{"compound": "Al on Ga's site with added H near the interface of amorphous SiO₂ on amorphous InGaZnO₄ (model 2)", "system": "d_int = 6.4 Å (in a-InGaZnO₄, from interface #1)", "method": "HISS", "remark": "one site in one model; shallow levels aren't counted", "q for E_VBM ≤ E_F ≤ E_CBM in a-InGaZnO₄ [e]": 1}